DFT results

Task: estimate the B2GP-PLYP-D3(BJ)//ωB97X-D3(BJ) result for the HfF + NH$_3$ dissociation channel of the isolated HfF(NH$_3$) molecule (remark: not checked against measurements).
Answer: 0 K bond dissociation energy 0.96 eV